{"formula": "tetragonal perovskite RbTaO3", "case": "temperature: 300", "xc": "Boltzmann equation in the hybrid HSE06", "direction-averaged lattice thermal conductivity κ_lat at 300 K from the HSE06 phonon BTE [W/(m K)]": 8.67, "lowest directional lattice thermal conductivity at 300 K from the Boltzmann transport equation with HSE06 [W/(m K)]": 4.41, "HSE06 Boltzmann-transport lattice thermal conductivity anisotropy (highest/lowest direction) at 300 K": 2.45, "avg. phonon linewidth/frequency (300 K, BTE, HSE06) [%]": 2.16, "relative weight of the Wigner coherence term in κ_lat at 300 K (BTE with the HSE06 hybrid functional) [%]": 3.19}